First-principles data

cubic Ge4 Li3 Mn4 Ni4 in P-43m was studied in r²SCAN, where its total magnetic moment per atom equals 1.01 μ_B/atom.
Within HSE06, Cd(NH2)I in Pmma is found to have a theoretical direct band gap of 3.59 eV.